[r2SCAN] As2CaCu [#62]: interband ε2 (3 eV) = 12, interband ε2 (5 eV) = 8.3
[r2SCAN] FeMnV6 [#200]: interband ε2 (3 eV) = 18, interband ε2 (5 eV) = 9.3
[r2SCAN] Pd3Zn4 [Immm]: interband ε2 (3 eV) = 7.5, interband ε2 (5 eV) = 6.6
[r2SCAN] CeMg3 [Fm-3m]: interband ε2 (0.5 eV) = 25, interband ε2 (0.75 eV) = 33, interband ε2 (1 eV) = 27, interband ε2 (1.25 eV) = 25, interband ε2 (1.5 eV) = 22, interband ε2 (2 eV) = 21
[r2SCAN] In3La3Y2 [#71]: interband ε2 (3 eV) = 10, interband ε2 (5 eV) = 5.2
[r2SCAN] Y5Sn3P [P63/mcm]: interband ε2 (0.5 eV) = 25, interband ε2 (0.75 eV) = 31, interband ε2 (1 eV) = 30, interband ε2 (1.25 eV) = 21, interband ε2 (1.5 eV) = 14, interband ε2 (2 eV) = 20
[r2SCAN+rVV10] PrP [Fm-3m]: interband ε2 (0.5 eV) = 8.5, interband ε2 (0.75 eV) = 13, interband ε2 (1 eV) = 12, interband ε2 (1.25 eV) = 11, interband ε2 (1.5 eV) = 11, interband ε2 (2 eV) = 8.6
[r2SCAN] AlAuSm [#62]: interband ε2 (0.5 eV) = 50, interband ε2 (0.75 eV) = 35, interband ε2 (1 eV) = 40, interband ε2 (1.25 eV) = 29, interband ε2 (1.5 eV) = 23, interband ε2 (2 eV) = 16
[r2SCAN+rVV10] S3Se2Sn6Te [#12]: interband ε2 (3 eV) = 19, interband ε2 (5 eV) = 6.7
[r2SCAN] GaRu3Ti4 [#123]: interband ε2 (3 eV) = 26, interband ε2 (5 eV) = 13
[r2SCAN] CuGa3Y2 [#156]: interband ε2 (0.5 eV) = 7.6, interband ε2 (0.75 eV) = 16, interband ε2 (1 eV) = 38, interband ε2 (1.25 eV) = 35, interband ε2 (1.5 eV) = 28, interband ε2 (2 eV) = 28
[r2SCAN] Cu4P10Si [#160]: interband ε2 (0.5 eV) = 0.45, interband ε2 (0.75 eV) = 0.49, interband ε2 (1 eV) = 2.8, interband ε2 (1.25 eV) = 3.7, interband ε2 (1.5 eV) = 7.3, interband ε2 (2 eV) = 9.8
[r2SCAN] PdPt8Y3 [#160]: interband ε2 (0.5 eV) = 75, interband ε2 (0.75 eV) = 59, interband ε2 (1 eV) = 36, interband ε2 (1.25 eV) = 35, interband ε2 (1.5 eV) = 24, interband ε2 (2 eV) = 25
[r2SCAN] AuSn4Sr2Zn3 [#115]: interband ε2 (0.5 eV) = 76, interband ε2 (0.75 eV) = 31, interband ε2 (1 eV) = 19, interband ε2 (1.25 eV) = 13, interband ε2 (1.5 eV) = 13, interband ε2 (2 eV) = 23
[r2SCAN] Hf3Rh2Zn3 [#189]: interband ε2 (0.5 eV) = 90, interband ε2 (0.75 eV) = 77, interband ε2 (1 eV) = 49, interband ε2 (1.25 eV) = 45, interband ε2 (1.5 eV) = 26, interband ε2 (2 eV) = 15
[r2SCAN] WPd6Pt2 [C2/m]: interband ε2 (3 eV) = 17, interband ε2 (5 eV) = 5.2